| Compound | Space group | Case | Method | Remark | Result |
|---|---|---|---|---|---|
| C6H2B2Cl2S4 | P-1, No. 2 | - | r2SCAN+D4 | - | formation energy -0.3 eV/atom |
| HfSnS4 (hafnium tin sulfide) | C2/m, No. 12 | biaxially strained by -3% in the (100) plane | HSE06+D3 | - | calculated lowest direct band-gap energy E_dir 1.936 eV; strain energy per atom 22.25 meV per atom; average in-plane stress (tensile positive) -5.245 GPa |
| ordered InTe0.25Se0.25S0.5 | P1, No. 1 | - | HSE06+D3 | - | relative energy taking the Cm atomic ordering with 50% unlike-species pairs as zero -2.284 meV per atom |
| Mg2Y3Sn | P-3m1 | on the lattice of Mg2Y3Al | SevenNet-l3i5 (machine-learned potential) | - | bulk modulus 55 GPa |
| HfTi2S2Se4 | P3m1, No. 156 | - | DFT (LDA) | - | average volume per atom 20 Å³/atom |
| CsK2InBr4 (cesium potassium indium bromide) | I4/mmm, No. 139 | at a pressure of 1 GPa | r2SCAN-L | - | electron effective mass m* 0.50 m₀ |
| beta-tungsten oxide (W10O29) | - | shear strain of +1.2% between the [001] and [010] directions | DFT-PBEsol | - | near-Fermi-level density of states (DOS, window half-width ≈ 0.4 eV) 0.117 states/eV per atom; shear stress τ 0.735 GPa |
| ReHfSe4 (rhenium hafnium selenide) | Cmmm, No. 65 | - | rMS-RPBEl | - | average volume per atom 24 Å³/atom |
| CdZnTe2 | R3m | - | optB88-vdW | - | lowest optical-branch frequency at the BZ center (negative for an imaginary mode) 28.22 cm⁻¹ |
| Pt2Co3In3 intermetallic | P-62m, No. 189 | - | optPBE-vdW | doubtful: it includes the strain energy of another functional's geometry | formation energy 0.0 eV/atom |
| Ta7Cu6 intermetallic | R-3m, No. 166 | - | PET-OMat-S (machine-learned potential) | - | lowest optical-branch frequency at the BZ center (negative for an imaginary mode) 67.33 cm⁻¹ |
| CaNi2Pd2Ga6 intermetallic | Amm2, No. 38 | - | DFT-HSE06 | - | calculated energy band gap 0.0 eV |